Simulation summary

α-cristobalite SiO2(101) with 4.9 single silanols per nm², C atom (in a molecule with no bond to the surface; bonded to 3 H and N; one of 4 alike) of intact adsorbed Hf(NEtMe)4, coverage 0.61 per nm²
functional: HSE06 ΔSCF on r²SCAN+rVV10 geometries
remark: its lab check passed, but had no case like this; at best metastable, as a reacted form is lower
core-level C 1s binding energy (from the vacuum level of the adsorbate-free surface, calibrated to one measured line): 290.84 eV